{"formula": "B7NP6", "sg": "I-4m2", "case": "-2.4% uniaxial strain along [001]", "xc": "PET-MAD-S 1.6 (machine-learned potential)", "volume [Å3/atom]": 10.7}
{"formula": "Ru5Ge", "sg": "P-3m1", "xc": "PBEsol", "ΔH_f [eV atom⁻¹]": 0.23}
{"formula": "NbW3", "sg": "P4/mmm", "xc": "AM05", "DOS within ~0.2 eV of E_F [states/eV per atom]": 0.395, "⟨v_F⟩ [10⁵ m/s]": 7.926}
{"formula": "WRuPtNi", "sg": "I-4m2", "xc": "r2SCAN", "electrical resistivity at 300 K [μΩ cm]": 19.4}
{"formula": "La2AlSi", "sg": "Amm2", "xc": "PBEsol", "ΔH_f [eV atom⁻¹]": -0.58}
{"formula": "Au2GeSSe2", "sg": "Cmc21", "xc": "r2SCAN", "remark": "without LO-TO splitting", "highest phonon wavenumber at q = 0 (without LO–TO splitting) [cm-1]": 384}
{"formula": "Zr2ZnC", "sg": "R-3m", "xc": "r2SCAN", "mass per unit volume [g/cm³]": 6.465, "average nearest-neighbor distance [Å]": 2.461, "lattice parameter a [Å]": 3.323, "lattice constant c [Å]": 20.94, "average nearest-neighbor distance at the 12-coordinate Zn site [Å]": 3.124}
{"formula": "ScIn3BN5", "sg": "R3m", "xc": "HSE06", "volume [Å3/atom]": 13.5}
{"formula": "LaY2In", "sg": "P4/mmm", "xc": "rev-vdW-DF2", "ΔH_f [eV atom⁻¹]": -0.28}
{"formula": "HfCoNiSi3", "sg": "R3m", "case": "+1% biaxial strain in the (0001) plane, other dimensions held", "xc": "HSE06", "DOS within ~0.2 eV of E_F [states/eV per atom]": 0.261, "strain-induced change in total energy [meV per atom]": 3.383, "mean in-plane stress (negative in compression) [GPa]": 3.733}
{"formula": "ScIn2Al", "sg": "P4/mmm", "xc": "vdW-DF2", "elastic stiffness coefficient c33 [GPa]": 73.02, "elastic stiffness coefficient c44 [GPa]": 15.84, "ν_H": 0.329, "longitudinal wave speed c_L in a polycrystal [km s⁻¹]": 3.582, "polycrystalline shear wave velocity [km s⁻¹]": 1.809, "Debye temperature from elastic wave velocities [K]": 211.6}
{"formula": "TiRh5", "sg": "Cmmm", "xc": "r2SCAN", "remark": "without LO-TO splitting", "highest phonon wavenumber at q = 0 (without LO–TO splitting) [cm-1]": 257}
{"formula": "CaSbO2Cl", "sg": "P21/m", "case": "-2% biaxial strain in the (001) plane", "xc": "PBEsol", "remark": "without LO-TO splitting", "highest phonon wavenumber at q = 0 (without LO–TO splitting) [cm-1]": 628}
{"formula": "BaMg2SeS2", "sg": "Immm", "xc": "PBEsol", "volume [Å3/atom]": 23.5}
{"formula": "ZnIn2S2Se2", "sg": "P1", "case": "at 6 GPa", "xc": "HSE06", "first-shell Se bond distance (max.) [Å]": 2.552, "(V − V_0)/V_0 [%]": -12.25}
{"formula": "KTaF6", "sg": "Fm-3m", "xc": "HSE06", "mass per unit volume [g/cm³]": 2.905, "average nearest-neighbor distance [Å]": 2.002, "lattice parameter a [Å]": 9.141, "average nearest-neighbor distance at the 6-coordinate K site [Å]": 2.663}